DFT results

With r²SCAN, we obtain for monoclinic Al3LaCaO7(10-1) in P21, No. 4 an ionization potential (IP) of 6.20 eV.

With r²SCAN, we obtain for rhombohedral GeSbTe2I in R-3m, No. 166 a modulus of rigidity (G) of 12 GPa and a modulus of elasticity in tension of 29 GPa.

With derived from HSE06, and from the study of doping limits (r2SCAN, against HSE06's band edges), we obtain for Zn8P2SeS3Br2 in P-4 an energy difference between the n-type and p-type doping limits of 0.52 eV.

With r2SCANh, we obtain for triclinic Sn15InMg15BP32 in P1, No. 1 a theoretical E_g of 1.83 eV.

With r2SCAN+rVV10, we obtain for tetragonal La4BaAs4S in I4/mmm, No. 139 a ΔE_f of -1.92 eV per atom.

With r²SCAN, we obtain for monoclinic Mo5Nb7In4O24 in Cm, No. 8 (remark: the magnetic order is undecided) a maximum local magnetic moment of 0.50 μB, a saturation magnetisation μ_0M_s of 0.02 T and a min(E_non-FM) − E_FM of -3 meV per magnetic atom.

Calculations on rhombohedral ReTaBaO7 in R-3, No. 148 with r²SCAN (remark: with most of the surface rearranged) yield a ⟨γ⟩_Wulff of 0.28 J/m², a percentage of total facet area from the dominant form in the equilibrium morphology of 47 %, a flatness of the equilibrium crystal habit of 2.25, an elongation of the Wulff shape of 1, a degree of sphericity of the equilibrium crystal habit of 0.81 and an E_form (5 nm NP) of -2.600 eV per atom.

Calculations on orthorhombic AlZr3O in Cmcm, No. 63 with r²SCAN yield a volume of 17.2 A^3/atom.

Calculations on tetragonal ZnCdMg2Te4 in P-42m, No. 111 with r2SCAN+rVV10 yield a ΔE_f of -0.76 eV per atom.

With r²SCAN, we obtain for NaLiGeWN4 in I-4 a magnetization M of 0.00 μB per atom.

Calculations on orthorhombic Zn2CuCa2SrSi3(302) in Cmcm, No. 63 with LDA yield a WF of 3.94 eV.

Calculations on Y2O2(SO4) in C2/c with r2SCAN+rVV10 yield a K_0 of 137 GPa.

With r²SCAN, we obtain for tetragonal Zn9Pd2Ba in I41/amd, No. 141 a magnetization M of 0.00 μB per atom.

Calculations on Bi3Al5O12 in Ia-3d with r²SCAN yield a ΔE_f of -2.52 eV per atom.

Calculations on NbTeSeI2 in P-1 with r2SCAN+D4 yield a volume of 32.0 A^3/atom.

Calculations on monoclinic Zn6K12OTe11 in Cm, No. 8 with r2SCAN+rVV10 yield a volume of 33.3 A^3/atom.